DFT results

ordered Rb0.5Cs0.5ZnAs (P-3m1, No. 164) | DFT-r2SCAN | hole mass (harmonic mean over directions) 0.130 m_e
Ga6N5As (P31m) | N12 | hole mass (harmonic mean over directions) 0.399 m_e
Mg3HfTi2Ir3Al3 (Imm2, No. 44) | mBEEF (remark: doubtful) | hole mass (harmonic mean over directions) 0.727 m_e
RbKBaSrBr6 (R3) | LAK (remark: doubtful) | hole mass (harmonic mean over directions) 1.557 m_e
ordered Sc0.5Al0.5BN2 (Pm, No. 6) | MS-PBEl | hole mass (harmonic mean over directions) 1.328 m_e
Sr2MnPbTe4 (P2/m, No. 10) | optPBE-vdW | hole mass (harmonic mean over directions) 0.385 m_e | largest spin moment on one atom 4.339 μB
CaMg2NSb (P4/mmm, No. 123) | MS2 (remark: doubtful: the gap is so narrow that the bands may be inverted) | hole mass (harmonic mean over directions) 0.087 m_e
Hf2ZrPtS8 (C2/m, No. 12) | GLLB-SC | hole mass (harmonic mean over directions) 0.725 m_e
KNaCdSe2 (I-4m2, No. 119) | r²SCAN+D3(BJ) | hole mass (harmonic mean over directions) 0.515 m_e
KLiS (P-6m2) | DFT-PBEsol (remark: doubtful) | hole mass (harmonic mean over directions) 1.145 m_e
Pb3CdSe4 (C2/m, No. 12) | DFT-PBEsol | hole mass (harmonic mean over directions) 0.225 m_e | shear modulus (Hill average) 23.75 GPa | Young's modulus (Hill average) 62.48 GPa | Poisson's ratio (Hill average) 0.316 | longitudinal speed of sound in a polycrystal 3.292 km/s
NaLi2AgSr2S4 (Cm, No. 8) | DFT-PBEsol | hole mass (harmonic mean over directions) 0.658 m_e | shear modulus (Hill average) 26.13 GPa | Young's modulus (Hill average) 66.38 GPa | highest zone-centre vibration of the computed cell 339.2 cm⁻¹ | energy of mixing from NaLi3Sr2S4 and NaAg3Sr2S4 in the Cm structure -2.043 meV/atom | Poisson's ratio (Hill average) 0.270
MgPbSeS (I41md, No. 109) | TASK | hole mass (harmonic mean over directions) 0.269 m_e
PbGe3Se2Te2 (Cm, No. 8) | DFT-r2SCAN (remark: doubtful) | hole mass (harmonic mean over directions) 0.315 m_e
Pb6SSe3Te2 (C2/m, No. 12) | DFT-HSE06 (remark: doubtful) | hole mass (harmonic mean over directions) 0.144 m_e
MgAgI3 (R-3, No. 148) | DFT-r2SCAN | hole mass (harmonic mean over directions) 0.765 m_e